Computed values

[rev-vdW-DF2//r2SCAN+rVV10] amorphous HfO2 with 6.7 OH per nm², reaction OH* + EtOH → OEt* + H2O (EtOH = ethanol), 1.19 nm² cell (remark: not checked against measurements; one patch of a glass that a learned potential made): reaction energy (from the separated reactants to the adsorbed products) = -0.86 eV, reaction energy (from the separated reactants to the separated products) = -0.04 eV, desorption energy of the gaseous product = 0.82 eV
[HSE06 ΔSCF on r2SCAN+rVV10 geometries] α-cristobalite SiO2(101) with 4.9 Q³ silanols/nm², O atom (in C10H12HfLaO3; bonded to H and Hf; accepting an H bond from O) of the adsorbed product of the step Hf-O-H* + LaCp3 → Hf-O-La(C5H5)2* + CpH (earlier: HfCl4 binds at O-H and loses Cl as HCl, then H2O replaces the grafted group's Cl with OH, releasing HCl (three times)), coverage 0.61 per nm² (remark: not checked against measurements; the product may have lower forms): core-level O 1s binding-energy shift (relative to O bonded to 2 H in gaseous H2O) = -2.26 eV